Simulation summary

formula  symmetry  system  theory  remark  result  expt.
B<sub>2</sub>AsP  P-4m2  (2+2) SL  DD-PBE0  -  energy at which optical absorption first reaches 10 per micrometre 3.962 eV; R(589 nm) 25.98 %; index of refraction at 589 nm 3.079; absorption index k at 589 nm 0.002; index of refraction at 193 nm 5.054; absorption index k at 193 nm 3.495  -
AlInGaScN<sub>4</sub>  P1  (2+2) SL  r2SCAN  doubtful: the cells may differ in a second way, such as a distortion that only some of them made, so their differences needn't come from the stated change  energy at which optical absorption first reaches 10 per micrometre 3.865 eV  -
AuCuRb<sub>2</sub>C<sub>4</sub>  P4/mmm  (3+3) SL  r2SCAN  -  energy at which optical absorption first reaches 10 per micrometre 2.314 eV; R(589 nm) 18.75 %; index of refraction at 589 nm 2.523; absorption index k at 589 nm 0.098; index of refraction at 193 nm 1.442; absorption index k at 193 nm 0.418  -
Hg<sub>3</sub>Cd<sub>3</sub>S<sub>4</sub>Se<sub>2</sub>  P1  (2+2) SL  r2SCAN  -  energy at which optical absorption first reaches 10 per micrometre 2.104 eV; R(589 nm) 23.86 %; index of refraction at 589 nm 2.821; absorption index k at 589 nm 0.469; index of refraction at 193 nm 1.934; absorption index k at 193 nm 1.609  -
ZnIrVMg  F-43m  -  SG4  -  energy at which optical absorption first reaches 10 per micrometre 0.716 eV; R(589 nm) 58.34 %; index of refraction at 589 nm 2.775; absorption index k at 589 nm 3.521; index of refraction at 193 nm 1.310; absorption index k at 193 nm 1.909  -
ordered AlSb<sub>0.5</sub>As<sub>0.5</sub>  Cmmm  (1+1) SL  PBEsol+D3(BJ)  -  energy at which optical absorption first reaches 10 per micrometre 2.397 eV; R(589 nm) 36.55 %; index of refraction at 589 nm 4.049; absorption index k at 589 nm 0.174; index of refraction at 193 nm 0.905; absorption index k at 193 nm 2.451  -
SnGeSe4  P2221  2 + 2 superlattice  GW (G₀W₀@r2SCAN)  -  energy at which optical absorption first reaches 10 per micrometre 3.091 eV; R(589 nm) 21.72 %; index of refraction at 589 nm 2.745; absorption index k at 589 nm 0.000; index of refraction at 193 nm 1.992; absorption index k at 193 nm 1.885  -
ScInN2  Cmmm  1 + 1 superlattice  GW (G₀W₀@HSE06)  -  energy at which optical absorption first reaches 10 per micrometre 4.002 eV; R(589 nm) 17.09 %; index of refraction at 589 nm 2.410; absorption index k at 589 nm 0.000; index of refraction at 193 nm 2.974; absorption index k at 193 nm 1.656  -
PbS<sub>2</sub>  Pnnm  -  LDA  -  energy at which optical absorption first reaches 10 per micrometre 1.086 eV; R(589 nm) 33.32 %; index of refraction at 589 nm 3.498; absorption index k at 589 nm 0.867; index of refraction at 193 nm 1.711; absorption index k at 193 nm 1.631  -
NbBiO<sub>4</sub>  Cmc2<sub>1</sub>  -  MS0  -  energy at which optical absorption first reaches 10 per micrometre 3.572 eV; R(589 nm) 20.47 %; index of refraction at 589 nm 2.653; absorption index k at 589 nm 0.000; index of refraction at 193 nm 1.856; absorption index k at 193 nm 1.757  -
SnSe<sub>2</sub>  I-42d  -  PBEsol  -  energy at which optical absorption first reaches 10 per micrometre 1.711 eV; R(589 nm) 36.78 %; index of refraction at 589 nm 3.283; absorption index k at 589 nm 1.558; index of refraction at 193 nm 1.448; absorption index k at 193 nm 2.031  SnSe2 (P-3m1): refractive index 2.88 (at 589 nm, least principal value)
Ba2CPNIBr  Cm  1 + 1 superlattice  evGW0@r2SCAN  -  energy at which optical absorption first reaches 10 per micrometre 4.855 eV; R(589 nm) 9.845 %; index of refraction at 589 nm 1.915; absorption index k at 589 nm 0.000; index of refraction at 193 nm 1.994; absorption index k at 193 nm 0.732  -
GeS2  P42/nmc  -  GW (G₀W₀@HSE06)  -  energy at which optical absorption first reaches 10 per micrometre 5.020 eV; R(589 nm) 16.69 %; index of refraction at 589 nm 2.381; absorption index k at 589 nm 0.000; index of refraction at 193 nm 3.609; absorption index k at 193 nm 1.199  GeS2 (amorphous): refractive index 2.2 (at 589 nm)
Cd<sub>2</sub>ScLaCs<sub>2</sub>S<sub>6</sub>  Amm2  (2+2) SL  HSE12s  -  energy at which optical absorption first reaches 10 per micrometre 3.985 eV; R(589 nm) 14.55 %; index of refraction at 589 nm 2.233; absorption index k at 589 nm 0.000; index of refraction at 193 nm 2.090; absorption index k at 193 nm 1.298  -
RbCuC2  P4/mmm  -  TASK  -  energy at which optical absorption first reaches 10 per micrometre 2.716 eV; R(589 nm) 12.03 %; index of refraction at 589 nm 2.062; absorption index k at 589 nm 0.000; index of refraction at 193 nm 1.215; absorption index k at 193 nm 0.346  -
ZnMg<sub>3</sub>Se<sub>2</sub>S<sub>2</sub>  Cmm2  (1+1) SL  evGW@r2SCAN  -  energy at which optical absorption first reaches 10 per micrometre 5.410 eV; R(589 nm) 11.91 %; index of refraction at 589 nm 2.054; absorption index k at 589 nm 0.000; index of refraction at 193 nm 2.814; absorption index k at 193 nm 0.559  -